First-principles data

- one Ag adatom at the triangular-microfaceted B step of the Al(111) surface: r²SCAN+rVV10 (remark: this method missed its lab check on barriers) diffusion barrier for hops on the terrace above the step 0.066 eV, ledge diffusion barrier, hopping at the foot of the step 0.469 eV, downhill hopping barrier across the step, from the upper edge 0.216 eV, Ehrlich-Schwoebel (ES) barrier, hopping mechanism, as descent saddle minus terrace saddle 0.133 eV, descent saddle-point energy for the exchange mechanism, relative to the upper-edge adsorption site 0.085 eV, Ehrlich-Schwoebel (ES) barrier, exchange mechanism, as descent saddle minus terrace saddle 0.001 eV